Formula  Symmetry  Functional  Theoretical electronic band gap [eV]  observed
tetragonal Cu<sub>2</sub>BeSiTe<sub>4</sub>  I-42m, tetragonal  HSE06  0.82  -
orthorhombic MgSiN2  Pna21  HSE06  5.53  band gap = 5.6 eV (X-ray emission and absorption)